SrLaAuSe3 [Cmcm] | r2SCAN+rVV10 | average volume per atom 26.8 A^3/atom
Mg2RhAu3 [Pm, monoclinic] | DFT (r2SCAN) | Rh 4d electron count per atom (filled states) 8.8 | occupied Rh 4d band centre relative to EF -1.58 eV | Au 5d electron count per atom (filled states) 9.8 | occupied Au 5d band centre relative to EF -4.76 eV
Mg2In2S5 [R3m, rhombohedral] | r2SCAN+rVV10 | me* 0.27 mₑ
Cu2ICl3 [Pm, monoclinic] | r2SCAN+U+rVV10 | NN Cu–Cl separation 2.29 angstrom | NN Cu–I separation 2.59 angstrom